Simulation summary

r2SCAN predicts that the (01-11) surface of La13Gd3O23 (space group P3m1) has a surface formation energy of 0.76 J m-2.

r2SCAN gives the (130) surface of Ti4VN4 (space group I4/m) a surface formation energy of 1.74 J m-2.

r2SCAN+rVV10 gives rhombohedral Ni4Pd (01-15) (space group R-3m) a surface formation energy of 1.99 J m-2.

r2SCAN gives monoclinic Sr2Pb2MnFeTaWO12 (100) (space group Cc) a surface formation energy of 0.85 J m-2.